First-principles data

## Rb<sub>4</sub>Ta<sub>5</sub>W<sub>10</sub>N<sub>20</sub>(100) surface (Amm2, orthorhombic)
r2SCAN+rVV10 results
specific surface energy: 0.5 J/m²

## BiAsO<sub>4</sub> (I4<sub>1</sub>/a, tetragonal), substitutional Be on the Bi site
r2SCAN, against HSE06's band edges results
defect donor level below the conduction band edge: 3.72 eV
Be acceptor level above the valence band maximum: 0.66 eV
deepest defect energy level (above the VBM or below the CBM, whichever is closer): 0.66 eV

## CsBa<sub>2</sub>AgHg<sub>2</sub>Te<sub>2</sub>Se<sub>2</sub>F<sub>2</sub> (Cm, monoclinic)
r2SCAN+rVV10 results
B<sub>0</sub>: 30 GPa

## C15 LuRh<sub>2</sub>(111) surface (Fd-3m, cubic)
RPBE results
RPBE-calculated nitrogen adsorption energy ΔE_N*: -0.54 eV
RPBE-calculated oxygen adsorption energy ΔE_O*: -1.68 eV
ΔE_N* − ΔE_O* (RPBE): 1.14 eV

## ZrTiMo<sub>2</sub>O<sub>10</sub>(001) surface (P-1, triclinic)
band alignment in G0W0 (on r2SCAN's bands) results
ionization energy (G0W0): 9.93 eV
G0W0 electron affinity of the most stable surface: 6.08 eV

## GdCuHg<sub>7</sub>Zn<sub>7</sub>Se<sub>8</sub>S<sub>8</sub>(101) surface (Cm, monoclinic)
r2SCAN+rVV10 results
specific surface energy: 0.5 J/m²

## Cu<sub>16</sub>Zn<sub>7</sub>InSn<sub>8</sub>PTe<sub>7</sub>Se<sub>24</sub> (Cm, monoclinic)
HSEsol results
average volume per atom: 24 Å3/atom

## VB<sub>2</sub>(10-14) surface (R-3m, rhombohedral)
r2SCAN meta-GGA results
specific surface energy: 2.8 J/m²